Formula  Symmetry  Method  States at Fermi level with spin-orbit coupling [per eV per atom]
Bi1 Rh1 Sc4  P2$_1$/m, no. 11  r²SCAN  0.67